bare Rh(111), surface Rh atom (bonded to 9 Rh, and to O and C of the adsorbate; level with the adsorbate-free surface's top heavy atom) beside reacted W(CO)6 (split into C4O4W (on Rh) and 2 × CO (on Rh)), coverage 1.01 per nm² by r2SCAN on r2SCAN+rVV10 geometries (remark: other products may be lower) → ground-state partial charge on Rh from Bader analysis 0.13 e, QTAIM charge of Rh in the presence of the core hole, including the hole's charge 0.00 e